Calculated properties

(10-10)-oriented 4H-silicon carbide surface, H-terminated 5.4 Å slab / PET-OMAD-S+D3(BJ) (machine-learned potential) / γ (relative to bulk and molecular H2): 0.324 J m-2
diamond-cubic Ge (Fd-3m), (111) surface, 19.7 Å film, hydrogen-capped / GGA-PBE (remark: doubtful: it includes the strain energy of another functional's geometry) / γ (relative to bulk and molecular H2): 0.207 J m-2
(001)-oriented ordered Si0.5Ge0.5 surface (#12), H-terminated 20.1 Å slab / GGA-PBE (remark: doubtful: it includes the strain energy of another functional's geometry) / γ (relative to bulk and molecular H2): 0.386 J m-2